DFT results

compound	symmetry	case	functional	MLFF-predicted migration energy E<sub>m</sub> for 3D diffusion of H_i [eV]
beta-SO3	P21/c	ion: H, by: interstitial, directions: 3	a learned potential (on structures that it relaxed and DFT didn't)	0.77